Calculated properties

Within DFT-PBEsol, a (100) slab of CaAl2Se4 [I422, #97] (film thickness 11.2 Å) is found to have an ionization potential (IP) of 6.13 eV.